1. CdZnTe2 in P3m1, -3% uniaxial strain along [11-20]: r2SCAN me* 0.10 m_0
2. zincblende CdTe in F4̄3m, #216, (001)-plane biaxial strain: -3%: Stillinger-Weber (force field) lowest zone-center optical phonon frequency (negative if imaginary) 205.3 cm-1